GeHfLa in I4/mmm, tetragonal; r²SCAN; mean imaginary part of the interband dielectric function from 800 to 2500 nm 19
GaLa4Zn3 in R-3m, rhombohedral; r²SCAN; E_f -0.4 eV atom⁻¹